the gas-phase dissociative electron attachment e⁻ + SbMe2(OiPr) → SbMe2⁻ + OiPr
functional: ωB97M-V//ωB97X-D3(BJ)
remark: not checked against measurements
thermodynamic threshold (T = 0 K): 2.17 eV

m-zirconia, Ca_Zr–F_O pair, charge 0, spin 1/2, on the O site with 3 Zr at a mean 2.09 Å, about C1 symmetry, nucleus: Zr with 7 O at 1.99 to 2.35 Å, 2.14 Å from the atom with the most spin
functional: HSE06
remark: this charge is never the stable one; the isotropic part is numerically unsure by about 3 MHz; the isotropic part lacks core polarization
smallest-magnitude principal value of the ⁹¹Zr hyperfine tensor: 10.3 MHz
A(⁹¹Zr) principal value (middle in magnitude): 15.3 MHz
largest-magnitude principal value of the ⁹¹Zr hyperfine tensor: 16.7 MHz

rutile titanium dioxide in P4_2/mnm, Ag_Ti center, charge -2, spin 1/2, about C2h symmetry, nucleus: O with 2 Ti at 1.87 to 1.92 Å and 1 Ag at 2.10 Å, 2.1 Å from the atom with the most spin, mean of 2 alike
functional: DD-PBE0 on HSE06 geometries
¹⁷O isotropic hyperfine coupling constant: -49.0 MHz
anisotropic ¹⁷O hyperfine coupling constant b (A∥ = a + 2b): -22.1 MHz
¹⁷O nuclear quadrupole coupling e²Qq/h: -3.78 MHz
N↑ − N↓ in the atom's Voronoi cell: 0.138 electrons

reaction Co(tmeda)Cl2* → Co(tmeda)Cl* + Cl* on Si-terminated CoSi2(111) precovered with 2.7 N(CH3)2 per nm², 1.49 nm² cell, tmeda: tetramethylethylenediamine
functional: harmonic transition-state theory on r²SCAN+rVV10//rev-vdW-DF2
remark: the same calculation in rev-vdW-DF2 missed its lab check on clean surfaces' barriers; a bond is so stretched that an adsorbate may be little more than its pieces; includes a transfer of charge that depends on the cell, and is probably overstated; only an estimate, as no saddle converged; may be too fast, as any rise to the separated fragments isn't counted
lg(k_fwd/s⁻¹) at 200 °C: 9.0
lg(k_fwd/s⁻¹) at 300 °C: 9.5
lg(k_fwd/s⁻¹) at 400 °C: 9.8

vanadium nitride in Fm-3m, under (001)[110] shear, all other stress components relaxed
functional: r²SCAN
remark: in r2SCAN the structure is unstable, or nearly so, even before it's strained; run without spin, though a magnetic state lies lower at the highest stress
true shear stress at a shear strain of 21%: 21.5 GPa
true shear stress at a shear strain of 24.5%: 24.6 GPa
true shear stress at a shear strain of 28%: 27.9 GPa
true shear stress at a shear strain of 31.5%: 30.9 GPa
true shear stress at a shear strain of 35%: 33.3 GPa
true shear stress at a shear strain of 38.5%: 34.1 GPa

reaction Cu(hfac)(cod)* → Cu(hfac)* + cod* on Al-terminated θ-CuAl2(001) precovered with 3.8 CH3 per nm², 1.83 nm² cell, cod: 1,5-cyclooctadiene, hfac: hexafluoroacetylacetonate
functional: RPBE//rev-vdW-DF2
remark: the surface itself rearranges; a bond is so stretched that an adsorbate may be little more than its pieces; an adsorbed state may be short-lived; it may split as it lands; the saddle has no imaginary mode on a rigid slab; the search may have missed a lower arrangement of the layer; further bonds break past the saddle
activation barrier relative to the adsorbed reactant: 0.82 eV

Ru2Al3 in I4/mmm, P trapped at a vacancy of Al, the lowest of the inequivalent Al sites, P next to 5 Ru and 5 Al, including the vacancy's formation, P taken from PH3 with release of H2, removed Al referred to the pure element
functional: RPBE on rescaled r²SCAN geometries
remark: not checked against measurements
dissolution energy neglecting zero-point vibrations: 0.01 eV
E_sol incl. r2SCAN ZPE: -0.16 eV

amorphous InGaZnO4 surface with 6.9 OH groups per nm², band of the symmetric C-H stretch of CH3 bonded to Al (one mode per cell) at the reacting site before the step O-AlMe(OiPr)* + H2O → O-Al(OH)(OiPr)* + CH4 (earlier: AlMe2(OiPr) monomer binds at O-H and loses Me as CH4), slab model with a cell area of 1.2 nm²
functional: rev-vdW-DF2
remark: not checked against measurements; one small patch, and a learned potential made the glass
infrared intensity per cell for polarization perpendicular to the surface: 8.4 km/mol

Hf0.5Zr0.5O2 (polar orthorhombic Pca2₁) doped with Pr on 6.25% of the cation sublattice and charge-balanced by vacancies on 1.56% of O sites, unstressed, a single quasi-random Hf15Zr15Pr2O63 supercell, uniform P reversal in which polar and spacer layers trade places
functional: HSE06 on r²SCAN+rVV10 geometries
remark: not checked against measurements; the saddle didn't fully converge; the band's highest image may be no saddle; may be too low, as this method's own top may lie elsewhere; another path to the same state is lower
barrier height for polarization switching: 49.7 meV per formula unit

amorphous multicomponent oxide with In, Ga and Zn cations in a mole ratio of 1:3:2, O atom (bonded to 2 In, 1 Ga and 1 Zn; 3.36 Å from the defect) at interstitial H (charge -1; as H on metal; nearest metals Zn at 1.6 Å, Ga at 1.9 Å, Ga at 2.7 Å, Zn at 2.7 Å and Zn at 3.6 Å)
functional: LAK on r²SCAN geometries
remark: such values missed their lab check; a learned potential made the glass; usually not the lowest form at this charge
¹⁷O quadrupolar coupling constant C_Q: 3.19 MHz

amorphous In-Ga oxide (In:Ga = 2:1), In atom (bonded to 5 O; 3.42 Å from the defect) at interstitial H (charge +1; as a hydroxyl; nearest metals Ga at 2.3 Å, In at 2.4 Å, Ga at 2.6 Å, In at 3.0 Å and In at 3.4 Å)
functional: r²SCAN
remark: not checked against measurements; a learned potential made the glass; without the cell's charged background, about 0.2 eV higher per unit of positive charge; with the core hole its sign may differ
In 1s binding energy shift in the initial-state approximation, relative to the In mean in the pristine film: -0.20 eV
In 1s binding energy shift in the initial-state approximation, relative to the same atom without the defect: -0.12 eV

amorphous multicomponent oxide with In, Ga and Zn cations in a mole ratio of 1:1:2, In atom (with a share of the trapped electrons; neighbours O at 2.12, 2.18 and 2.50 Å; nearest metal Zn at 2.68 Å; 3.03 Å from the defect) at an O vacancy holding one H (charge -1; as H on metal; the missing O was bonded to 2 In and 2 Zn; nearest metals Zn at 1.9 Å, In at 2.1 Å, Zn at 2.7 Å, In at 3.0 Å and Ga at 3.2 Å)
functional: r²SCAN
remark: not checked against measurements; a learned potential made the glass; metals trap two of the electrons, and in HSE06 such forms are almost never as stable as charge +1; without the cell's charged background, about 0.2 eV higher per unit of positive charge; with the core hole its sign may differ
In 1s binding energy shift in the initial-state approximation, relative to the In mean in the pristine film: 0.64 eV
In 1s binding energy shift in the initial-state approximation, relative to the same atom without the defect: 0.54 eV

Hf0.5Zr0.5O2 (polar orthorhombic Pca2₁) doped with Mg on 6.25% of the cation sublattice and charge-balanced by vacancies on 3.12% of O sites, (111)-oriented film, ε = -2% (biaxial), one Hf15Zr15Mg2O62 special quasirandom structure, monodomain, x1 along the long cell axis, x3 along P referenced to fluorite
functional: PBEsol
remark: not checked against measurements
C11: 374 GPa
C22: 387 GPa
C33: 389 GPa
C23: 139 GPa
C13: 127 GPa
C12: 159 GPa

TaB2 in P6/mmm, Re on Ta's site
functional: r²SCAN
remark: not checked against measurements; the ideal crystal is unstable in this method
solution energy of Re relative to bulk Re and bulk Ta: 2.68 eV

amorphous gallium zinc oxide with an atomic Ga:Zn ratio of 1:1, Zn atom (bonded to 4 O and 1 H; to 4 O without the defect; 1.73 Å from the defect) at an O vacancy with one H 2.2 Å away (charge -1; as H on metal; the missing O was bonded to 2 Ga and 2 Zn; the metals nearest to the vacant site are Ga at 1.4 Å, Ga at 1.6 Å, Zn at 2.1 Å, Zn at 2.6 Å and Zn at 2.7 Å)
functional: HSE06 on r²SCAN geometries
remark: such values missed their lab check; a learned potential made the glass; metals trap two of the electrons; the sign means little, as η is near 1
⁶⁷Zn quadrupole coupling constant (C_Q): -13.7 MHz

gas-phase dissociative ionization e⁻ + MnCp(C2Me2)(CO) → MnCp(CO)⁺ + MeC≡CMe + 2 e⁻, C2Me2: 2-butyne
functional: B2GP-PLYP-D3(BJ)//ωB97X-D3(BJ)
remark: not checked against measurements; a ground state's spin is unsure; spin-contaminated
thermodynamic threshold (T = 0 K): 7.15 eV